Simulation summary

We ran optB88-vdW//rev-vdW-DF2 on CH2CHNH2 adsorbed on Al-terminated NiAl(100) (remark: the same calculation in rev-vdW-DF2 missed its lab check on binding energies) and found that its harmonic ΔG_ads at 200 °C, 10 Pa is -1.23 eV, its harmonic ΔG_ads at 300 °C, 10 Pa is -0.94 eV and its harmonic ΔG_ads at 400 °C, 10 Pa is -0.65 eV.